Calculations on Ti at the Σ9 (221)[1-10] symmetric tilt grain boundary in fcc Ir (substituting for Ir, 1.13 solute atoms per nm²) with r2SCAN yield a minimum Ti-Ir internuclear distance of 2.62 Å, a q_Bader(Ti solute) of 1.63 e and an extra boundary-normal displacement of the grains compared with the clean boundary (positive = expansion) of 0.00 Å.
With HSE06, we obtain for the complex formed by boron incorporated on the magnesium sublattice and lithium incorporated on the magnesium sublattice in Mg1 O1 (most stable geometry for each charge state) (remark: the supercell may bias an open shell's anisotropy; not checked against measurements) a min. slope of formation energy vs. (001) biaxial tensile strain across orientational variants of the defect, q = +1, EF = VBM of -28 meV/%, a maximum dE_f/dε over defect orientations for biaxial tensile strain in the (001) plane, q = +1, EF at the VBM of -22 meV/%, a rate of change of the formation energy with uniaxial-stress tensile strain along [110], q = +1, Fermi energy at the valence band edge, lowest value over orientations of -41 meV/% and a max. dE_f/dε over orientations (uniaxial stress ∥ [110], tensile ε > 0, q = +1, EF = E_VBM) of 20 meV/%.